DFT results

ScW2Fe9 (space group R-3m) was studied in r2SCAN + SOC, where its orbital moment per W atom (M ∥ c) equals 0.039 μB, its local orbital moment on Sc for spin quantisation along the a axis equals -0.006 μB and its local orbital moment on W for spin quantisation along the a axis equals 0.051 μB.
Sc2MgFe (space group P4/mmm) was studied in r2SCAN + SOC, where its orbital moment per Fe atom (M ∥ c) equals 0.051 μB and its local orbital moment on Fe for spin quantisation along the a axis equals 0.053 μB.
Within r2SCAN + SOC, LuFe6Ge6 (space group P6/mmm) is found to have an orbital moment per Fe atom (M ∥ c) of 0.062 μB and a local orbital moment on Fe for spin quantisation along the a axis of 0.063 μB.
Fe3RhPd2 (space group Cmmm) was studied in r2SCAN + SOC, where its orbital moment per Rh atom (M ∥ c) equals 0.059 μB, its orbital moment per Pd atom (M ∥ c) equals 0.033 μB, its orbital magnetic moment of rhodium with spins along the b axis equals 0.056 μB and its orbital magnetic moment of palladium with spins along the b axis equals 0.035 μB.